DFT results

| Compound | System | Functional | Remark | Formation energy w.r.t. H2 gas [eV] | Adsorption energy difference from the bare surface (positive if weaker) [eV] |
|---|---|---|---|---|---|
| adsorbed H atom on O-precovered Ru(0001), O precoverage 7.9 × 10¹⁴ cm⁻² | in-plane cell area 1.02 nm² | optB88-vdW//rev-vdW-DF2 | the same calculation in rev-vdW-DF2 missed its lab check on clean surfaces | -0.13 | 0.43 |